According to r2SCAN+U, ZnMo2O4 (space group P1) has a nearest neighbours (Zn–O) of 1.86 Å and a nearest neighbours (Mo–O) of 2.09 Å.
According to DFT-r2SCAN, K₃LiZn₂F₈ (space group P-3m1, no. 164) has a nearest neighbours (Zn–F) of 1.84 Å, a nearest neighbours (Li–F) of 2.05 Å and a nearest neighbours (K–F) of 2.47 Å.
At the r2SCAN+rVV10 level, C20H10F10 (space group P-1) shows a nearest neighbours (C–H) of 1.08 Å, a nearest neighbours (C–C) of 1.25 Å and a nearest neighbours (C–F) of 1.33 Å.
At the DFT-r2SCAN level, Mg₃(AsO₄)₂ (space group I-4, no. 82) shows a nearest neighbours (As–O) of 1.67 Å and a nearest neighbours (Mg–O) of 2.00 Å.
According to DFT-r2SCAN, LiSnF3 (space group R3m) has a nearest neighbours (Li–F) of 1.92 Å and a nearest neighbours (Sn–F) of 2.13 Å.
At the r2SCAN+U level, LiSrCoF₆ (space group P2₁/c, no. 14) shows a nearest neighbours (Co–F) of 1.86 Å, a nearest neighbours (Li–F) of 1.93 Å and a nearest neighbours (Sr–F) of 2.40 Å.
According to DFT-r2SCAN, LiBePO4 (space group I-4) has a nearest neighbours (P–O) of 1.54 Å, a nearest neighbours (Be–O) of 1.64 Å and a nearest neighbours (Li–O) of 2.02 Å.
According to DFT-r2SCAN, Ag2AuGe (space group F-43m) has a nearest neighbours (Ag–Ag) of 2.84 Å, a nearest neighbours (Ag–Au) of 2.84 Å and a nearest neighbours (Ag–Ge) of 2.84 Å.
According to DFT-r2SCAN, LaAlNpO6 (space group P-31c) has a nearest neighbours (Al–O) of 1.93 Å, a nearest neighbours (Np–O) of 2.06 Å and a nearest neighbours (La–O) of 2.45 Å.
At the DFT-r2SCAN level, La6CoIr2Au (space group R3) shows a nearest neighbours (La–Co) of 2.78 Å, a nearest neighbours (La–Ir) of 2.91 Å and a nearest neighbours (La–Au) of 3.09 Å.
At the DFT-r2SCAN level, ScHfZr₂P₄ (space group P2/m, no. 10) shows a nearest neighbours (Hf–P) of 2.62 Å, a nearest neighbours (Sc–P) of 2.63 Å and a nearest neighbours (Zr–P) of 2.65 Å.
At the DFT-r2SCAN level, Zr₄RhAg (space group P4/mmm, no. 123) shows a nearest neighbours (Zr–Rh) of 2.84 Å and a nearest neighbours (Zr–Ag) of 3.02 Å.
According to DFT-r2SCAN, SrNi₃B (space group Imma, no. 74) has a nearest neighbours (Ni–B) of 2.00 Å and a nearest neighbours (Sr–B) of 2.98 Å.
At the r2SCAN+U level, Na₃Mn₄F₁₂ (space group Im-3, no. 204) shows a nearest neighbours (Mn–F) of 2.06 Å and a nearest neighbours (Na–F) of 2.28 Å.
According to r2SCAN+U, Na₂CoCl₂F₂ (space group C2/m, no. 12) has a nearest neighbours (Co–F) of 1.97 Å, a nearest neighbours (Na–F) of 2.25 Å and a nearest neighbours (Co–Cl) of 2.51 Å.
At the r2SCAN+rVV10 level, Cs4InBr5 (space group I4) shows a nearest neighbours (In–Br) of 2.86 Å and a nearest neighbours (Cs–Br) of 3.57 Å.
At the DFT-r2SCAN level, SrZnGa₂Sn (space group Imm2, no. 44) shows a nearest neighbours (Zn–Ga) of 2.46 Å, a nearest neighbours (Zn–Sn) of 2.71 Å and a nearest neighbours (Sr–Ga) of 3.41 Å.
According to DFT-r2SCAN, SrAg₂ZnF₆ (space group P2₁/c, no. 14) has a nearest neighbours (Zn–F) of 2.00 Å, a nearest neighbours (Sr–F) of 2.38 Å and a nearest neighbours (Ag–F) of 2.40 Å.
At the r2SCAN+rVV10 level, Sr₂OIBr (space group C2/m, no. 12) shows a nearest neighbours (Sr–O) of 2.26 Å, a nearest neighbours (Sr–Br) of 3.01 Å and a nearest neighbours (Sr–I) of 3.36 Å.
According to DFT-r2SCAN, Gd2GaGe (space group Amm2) has a nearest neighbours (Ga–Ge) of 2.59 Å, a nearest neighbours (Gd–Ga) of 3.05 Å and a nearest neighbours (Gd–Ge) of 3.05 Å.
According to r2SCAN+rVV10, Ba₂CuZrS₅ (space group Cmc2₁, no. 36) has a nearest neighbours (Cu–S) of 2.22 Å, a nearest neighbours (Zr–S) of 2.49 Å and a nearest neighbours (Ba–S) of 3.04 Å.
According to DFT-r2SCAN, Sc₄ZrIn₅ (space group P4/mmm, no. 123) has a nearest neighbours (Sc–In) of 3.13 Å and a nearest neighbours (Zr–In) of 3.15 Å.
At the DFT-r2SCAN level, RhGeSb (space group P2₁/c, no. 14) shows a nearest neighbours (Rh–Ge) of 2.44 Å and a nearest neighbours (Rh–Sb) of 2.63 Å.
According to r2SCAN+rVV10, Tl₆Te₃S (space group C2/m, no. 12) has a nearest neighbours (Tl–S) of 2.83 Å and a nearest neighbours (Te–Te) of 3.00 Å.